DFT results

| Crystal | Symmetry | Case | Theory | Result |
|---|---|---|---|---|
| L11 PtCu | No. 166 | +4.5% strain along the [0001] axis, no transverse cell relaxation | DFT (PBEsol) | c-axis resistivity–mean free path product 12.32 10⁻¹⁶ Ω m²; uniaxial stress (tension positive) 13.36 GPa |
| TaTiC2 | No. 123 | 1/1 superlattice | r2SCAN meta-GGA | c-axis resistivity–mean free path product 9.264 10⁻¹⁶ Ω m² |
| InAlNSb | R3m | - | DFT (PBEsol) | c-axis resistivity–mean free path product 56.91 10⁻¹⁶ Ω m² |
| IrO2 | No. 136 | +2.4% biaxial strain parallel to (001), zero out-of-plane strain | DFT (PBEsol) | c-axis resistivity–mean free path product 16.00 10⁻¹⁶ Ω m²; strain energy per atom 21.83 meV per atom; half-trace of the in-plane stress tensor (compression negative) 13.03 GPa |
| ZrGeSb | No. 129 | same cell size and shape as TiGeSb | DFT (PBEsol) | c-axis resistivity–mean free path product 59.45 10⁻¹⁶ Ω m² |
| hexagonal WC | No. 187 | under an applied pressure of 7.5 GPa | r2SCAN meta-GGA | c-axis resistivity–mean free path product 30.70 10⁻¹⁶ Ω m² |
| fcc Ca | Fm-3m | +2% biaxial strain in the (111) plane, other dimensions held | PBE+D4 | c-axis resistivity–mean free path product 12.39 10⁻¹⁶ Ω m² |
| α-Mg | - | - | r2SCAN meta-GGA | c-axis resistivity–mean free path product 9.513 10⁻¹⁶ Ω m² |
| AlB2-type ZrB2 | - | - | DFT (PBEsol) | c-axis resistivity–mean free path product 24.61 10⁻¹⁶ Ω m² |
| LiPt | P-6m2 | - | BLYP | c-axis resistivity–mean free path product 39.31 10⁻¹⁶ Ω m² |
| CuAl | No. 194 | same cell size and shape as AgAl | r2SCAN meta-GGA | c-axis resistivity–mean free path product 11.94 10⁻¹⁶ Ω m² |
| MgSb2 | No. 140 | - | DFT (PBEsol) | c-axis resistivity–mean free path product 9.324 10⁻¹⁶ Ω m² |
| L12 ScGa3 | No. 221 | (111) in-plane biaxial strain of -2.25% | DFT (PBEsol) | c-axis resistivity–mean free path product 8.690 10⁻¹⁶ Ω m²; strain energy per atom 8.649 meV per atom; half-trace of the in-plane stress tensor (compression negative) -3.875 GPa |
| BaRh2P2 | I4/mmm | - | DFT (PBEsol) | c-axis resistivity–mean free path product 16.04 10⁻¹⁶ Ω m² |
| ZrTa2C3 | I4/mmm | - | DFT (PBEsol) | c-axis resistivity–mean free path product 8.799 10⁻¹⁶ Ω m² |
| LaRu2P2 | No. 139 | same cell size and shape as LaRu2Si2 | r2SCAN meta-GGA | c-axis resistivity–mean free path product 11.83 10⁻¹⁶ Ω m² |